Q: What does PBEsol give for the Co solute atom at the (111) surface of Cu (Fm-3m) (unreconstructed, with the A step (close-packed, with a square microfacet), on the vicinal (557) surface with terraces 12.4 Å wide, one Co per 7.6 Å of step, with Co as an adatom on the terrace, in an hcp hollow) (remark: not checked against measurements; on a coarse k-mesh)?
A: The energy above its best site as an adatom on the terrace is 0.04 eV.